crystal	space group	case	functional	result
BN	-	recoiling B atom, hexagonal BN structure, bonded to 3 N, 192-atom cell at 0 K, at r2SCAN+rVV10's lattice, kicked about 3° off [-1010], 3° from pointing at a bonded neighbour, on a line that passes 0.1 Å from the N atom 1.4 Å ahead, one trajectory after a recoil of 39.1 eV	r2SCAN molecular dynamics	time to peak potential energy 31.7 fs; recoil atom displacement at peak potential energy 0.72 Å; closest approach between any two boron atoms in the cell 1.81 Å; B–N distance of closest approach in the simulation cell 0.84 Å; closest approach between any two nitrogen atoms in the cell 1.36 Å
Si₂N₂O	-	recoiling O atom, sinoite structure, c < b < a, PKA bonded to 2 Si, 200-atom supercell, 0 K, recoil along [-0.15 1 0.99], 64° from the direction to a bonded neighbor, impact parameter 0.7 Å with the O atom 3.3 Å ahead, single trajectory, PKA energy 15.7 eV	r2SCAN molecular dynamics	time to peak potential energy 66.4 fs; recoil atom displacement at peak potential energy 3.41 Å; closest approach between any two nitrogen atoms in the cell 2.59 Å; N–O distance of closest approach in the simulation cell 2.21 Å; N–Si distance of closest approach in the simulation cell 1.61 Å; closest approach between any two oxygen atoms in the cell 1.29 Å
MoS₂	-	recoiling S atom, 2H structure, 3-fold Mo coordination, 150 atoms per simulation cell, 0 K, r2SCAN+rVV10 lattice, initial velocity ≈3° from [10-10] and 65° from one of the atom's outgoing bond vectors, along a line missing the Mo 3.7 Å ahead by 1.4 Å, single 15.7 eV recoil event	r2SCAN molecular dynamics	time to peak potential energy 81.8 fs; recoil atom displacement at peak potential energy 3.55 Å; closest approach between any two molybdenum atoms in the cell 2.74 Å; Mo–S distance of closest approach in the simulation cell 2.05 Å; closest approach between any two sulfur atoms in the cell 1.79 Å
AlSb	F-43m	recoiling Sb atom, PKA bonded to 4 Al, 144-atom supercell, T = 0 K, recoil about 3° off [-1-1-1] and 3° from the direction to a bonded neighbor, impact parameter 0.1 Å with the Al atom 2.7 Å ahead, single trajectory at a PKA energy of 10.9 eV	r2SCAN molecular dynamics	time to peak potential energy 175.1 fs; recoil atom displacement at peak potential energy 1.91 Å; closest approach between any two aluminum atoms in the cell 2.68 Å; Al–Sb distance of closest approach in the simulation cell 2.10 Å; closest approach between any two antimony atoms in the cell 2.99 Å